compound & case & theory & remark & electron-impact ionization rate coefficient (Maxwellian electrons, kT = 2 eV) [m³/s] & electron-impact ionization rate coefficient (Maxwellian electrons, kT = 3 eV) [m³/s] & electron-impact ionization rate coefficient (Maxwellian electrons, kT = 5 eV) [m³/s] & electron-impact ionization rate coefficient (Maxwellian electrons, kT = 10 eV) [m³/s] \\
\hline
gaseous Ti(O)H2 & name: dihydridooxotitanium & binary-encounter-Bethe (BEB) theory on Hartree-Fock orbitals with an ωB97M-V threshold & not checked against measurements; Hartree-Fock's electronic state may differ from DFT's & 1.3e-16 & 1.2e-15 & 8.3e-15 & 4.3e-14 \\
gaseous PbS2 & name: lead disulfide & binary-encounter-Bethe (BEB) theory on Hartree-Fock orbitals with an ωB97M-V threshold & not checked against measurements; too low, as an outer core shell is left out & 6.2e-16 & 4.4e-15 & 2.4e-14 & 1e-13 \\
gaseous Zn(OAc) & name: (acetato)zinc & binary-encounter-Bethe (BEB) theory on Hartree-Fock orbitals with an ωB97M-V threshold & not checked against measurements & 3e-16 & 1.9e-15 & 1.1e-14 & 5.9e-14 \\
gaseous NO3 & name: the neutral radical of the nitrato ligand & binary-encounter-Bethe (BEB) theory on Hartree-Fock orbitals with an ωB97M-V threshold & not checked against measurements; its ionization threshold is unsure & 1.6e-17 & 2.4e-16 & 2.5e-15 & 2e-14 \\